Calculated properties

Calculations on Cu₁₂Fe₁₇RuO₄₀ (space group P-1, no. 2) with r2SCAN meta-GGA yield a magnetization M of 0.00 Bohr magnetons per atom.